Simulation summary

Ga$_{4}$La$_{9}$ in I4/m; r2SCAN meta-GGA; width of the hyperbolic region: 0.00 eV; mean interband ε″ (800–2500 nm): 42
AuCaInY in P4mm; r2SCAN meta-GGA; width of the hyperbolic region: 0.00 eV; mean interband ε″ (800–2500 nm): 34
Mg$_{2}$Pt$_{3}$Si$_{2}$ in R3m; r2SCAN meta-GGA; width of the hyperbolic region: 0.00 eV; mean interband ε″ (800–2500 nm): 31
Ge$_{8}$La$_{3}$Sr in P-4m2; r2SCAN meta-GGA; width of the hyperbolic region: 0.00 eV; mean interband ε″ (800–2500 nm): 43